Calculated properties

BLYP gives the (100) Co2 Mo1 Pt1 surface (I4̄m2, no. 119) (3.7 Å film) an electron work function of 4.08 eV. HSE06 gives the (110) Cl6 Fr2 In1 Sc1 surface (Fm3̄m, no. 225) (15.4 Å film) an E_vac − E_CBM of 2.44 eV. BEEF-vdW gives Cd1 Cu2 S2 Se2 Si1 (Fmm2, no. 42) a theoretical direct gap Eg,dir of 0.852 eV. MACE-MPA-0 (machine-learned potential) predicts that a neutral C-site vacancy (site 3 of 4) in C4 N4 Ta1 Zr7 (Pm, no. 6) (32-atom cell, from the pure elements) has an E_form of 1.00 eV. TM gives Ni substituting for Ta (site 1 of 2) in 4Hb-TaS₂ (25% Ni) an electronic DOS in a window of about ±0.4 eV centered on the Fermi energy of 0.477 states/eV per atom, a spin polarisation of the electronic states near the Fermi level of -0.74 %, a cell spin magnetic moment of 0.108 μB and a highest spin magnetic moment among all atomic sites of 0.030 μB. r²SCAN predicts that MnRuCoSn (F-43m) has a Debye temperature from elastic constants of 400.7 K. vdW-DF2 gives CoAgCu3 (R3m) an electronic DOS in a window of about ±0.4 eV centered on the Fermi energy of 0.591 states/eV per atom, a spin polarisation of the electronic states near the Fermi level of -45.66 % and a highest spin magnetic moment among all atomic sites of 1.458 μB. r²SCAN predicts that Cl substituting for S (site 1 of 3) in Ag2CdSiS4 (Pmn21) (1 in 16) has a lattice parameter along the a axis of 7.745 Å, a b-axis length of 7.148 Å, a lattice constant c of 6.625 Å, an average distance from the dopant site to its nearest neighbor of 2.126 Å and a ΔV/V (per-atom volumes) of 3.012 %. HSEsol predicts that the (010) Br1 Li1 O2 Po1 surface (P2₁/m, no. 11) (6.1 Å film) has an E_vac − E_CBM of 3.01 eV. HISS predicts that Au substituting for Ir in Hf5 Ir3 (P6₃/mcm, no. 193) (16.7% Au) has an electronic DOS in a window of about ±0.4 eV centered on the Fermi energy of 0.582 states/eV per atom. r²SCAN gives substitutional Nb in gray antimony (Sb) (1 in 54) an electronic DOS in a window of about ±0.4 eV centered on the Fermi energy of 0.260 states/eV per atom. HSE06 gives a 2D sheet of ordered GaSe₀.₅S₀.₅ a theoretical width of the largest electronic gap close to EF of 3.078 eV and a theoretical E_LUMO − E_HOMO of 3.078 eV. HSE06 gives the (110) Co3 Ni2 Si5 surface (P4/mmm, no. 123) (3.9 Å film) a theoretical bandgap of 0.00 eV. MS0 gives a 2D sheet of ordered GaTe₀.₅Se₀.₅ (C2/m, no. 12) (2 layers) an electron band mass of 0.25 m0. r²SCAN predicts that Ba2 Ga4 Pd3 Sn1 (C222, no. 21) has an electronic DOS in a window of about ±0.4 eV centered on the Fermi energy of 0.517 states/eV per atom. r2SCAN+D4 gives the (100) Cu1 Fr1 O1 surface (Cmcm, no. 63) (9.1 Å film) an E_vac − E_CBM of 1.54 eV. SevenNet-l3i5 (machine-learned potential) predicts that Br1 Cl5 Hg1 In1 Tl1 (P1, no. 1) has a Voigt–Reuss–Hill shear modulus of 4.45 GPa, a Young's modulus (Voigt–Reuss–Hill average) of 11.80 GPa, a maximum zone-centre vibrational frequency of the computational cell of 254.2 cm-1, a ΔE_mix vs. P312 TlHgInCl₆ and P312 TlHgInBr₆ of -3.683 meV/atom, a νH of 0.325 and a longitudinal acoustic velocity (polycrystalline average) of 1.999 km/s. r2SCAN+SOC gives Ca1 In1 Pd1 Pt1 (F4̄3m, no. 216) a ΔEf of -0.71 eV per atom. HSE06 predicts that a neutral Cd-site vacancy (site 2 of 2) in ordered CdSn₀.₅Ge₀.₅As₂ (I4̄, no. 82) (32-atom cell, from the pure elements) (remark: doubtful: it includes the strain energy of another functional's geometry) has an E_form of 2.85 eV. LDA gives neutral P on the Ga site (site 5 of 6) in ordered GaP₀.₅Sb₀.₅ (P1, no. 1) (24-atom cell, from the pure elements) (remark: doubtful: it includes the strain energy of another functional's geometry) an E_form of 1.81 eV. PET-OMat-S (machine-learned potential) gives Ba3 Cu2 Si4 (C2/m, no. 12) a Voigt–Reuss–Hill shear modulus of 31.02 GPa, a Young's modulus (Voigt–Reuss–Hill average) of 77.07 GPa, a νH of 0.242, a longitudinal acoustic velocity (polycrystalline average) of 4.394 km/s, a S-wave velocity of the polycrystalline material of 2.563 km/s and a Debye temperature from elastic constants of 287.7 K. PBEsol predicts that Ge3 O8 Pb1 (P2, no. 3) has a S-wave velocity of the polycrystalline material of 3.414 km/s and a Debye temperature from elastic constants of 522.6 K. vdW-DF3-opt2 gives a (100)-oriented slab of Br5 In1 Na4 (about 14 Å thick ({310} on the underlying cubic axes), with Ag for the outermost Na) a valence band maximum below the vacuum level of 4.87 eV. r²SCAN predicts that Co2ZrTi2Ge4 (C2/m) has an electronic DOS in a window of about ±0.4 eV centered on the Fermi energy of 0.619 states/eV per atom and a ΔE_mix vs. C2/m Co₂Ti₃Ge₄ and C2/m Co₂Zr₃Ge₄ of -26.02 meV/atom. HSE06 gives I substituting for Se (site 1 of 8) in a sheet of ordered Hf₀.₅Ti₀.₅TaSe₄ (1 in 32) (remark: doubtful) an electron work function of 5.23 eV. PBEsol predicts that Pb substituting for Al in MnAl (P4/mmm) (1 in 16) has a substitution energy E_sub of 2.47 eV. BEEF-vdW gives MnHgTe2 (R-3m) an electronic DOS in a window of about ±0.2 eV centered on the Fermi energy of 0.428 states/eV per atom, a Fermi-surface average of vF of 5.419 10⁵ m/s, a spin polarisation of the electronic states near the Fermi level of 21.25 % and a highest spin magnetic moment among all atomic sites of 3.256 μB. r2SCAN+rVV10 predicts that a 2D sheet of Ca2 I6 Mn1 has a highest spin magnetic moment among all atomic sites of 4.656 μB. PBEsol gives Ru1 Sb1 U1 (P6̄2m, no. 189) an electronic DOS in a window of about ±0.4 eV centered on the Fermi energy of 1.917 states/eV per atom, a spin polarisation of the electronic states near the Fermi level of 71.37 % and a highest spin magnetic moment among all atomic sites of 1.861 μB. PBEsol predicts that the (112̄0) Al2 As1 B3 P4 surface (R3m, no. 160) (6.9 Å film) has an E_vac − E_CBM of 4.69 eV. PBEsol gives the (100) Pt2 Sn1 surface (I4/mmm, no. 139) (3.9 Å film) an electron work function of 4.92 eV. PBEsol predicts that Ta3Mo8 (C2/m) (remark: without LO-TO splitting) has a highest-frequency Γ mode without LO–TO splitting of 260 cm-1.